## Mn-Cr-Ga compound MnCrGa$_{2}$ (space group No. 225)
rSCAN results
density of states within about 0.2 eV of the Fermi level: 0.430 states/eV per atom
mean Fermi velocity: 4.193 10⁵ m/s
spin polarisation near the Fermi level: -57.81 %
largest spin moment on one atom: 2.497 μB

## Hf2Ti3N5 (space group Immm)
PBEsol results
density of states within about 0.2 eV of the Fermi level: 0.367 states/eV per atom

## CsCl-type AuMg
SCAN results
density of states within about 0.2 eV of the Fermi level: 0.265 states/eV per atom

## TiPdNi$_{2}$Si$_{4}$ (titanium palladium nickel silicide) (space group No. 6)
PBEsol results
density of states within about 0.2 eV of the Fermi level: 0.480 states/eV per atom